First-principles data

In₄Ir₂Zr₅ (space group Pbam) by r2SCAN => EFG Vzz (Ir) 30.0 ×10²¹ V/m², quadrupole asymmetry parameter for iridium 0.25, Ir quadrupolar coupling magnitude 592 MHz, highest zero-field quadrupole resonance frequency of the Ir nuclei 299 MHz
Nb₂O₉Sr₄ (space group P6₃/m), F at the O position, Wyck. 6h, x/a = 0.45, y/b = 0.04, z/c = 0.25, allowed chemical potentials that minimize the defect's E_f by r2SCAN with HSE06 band edges => E_form at the VBM (q = 0) 1.27 eV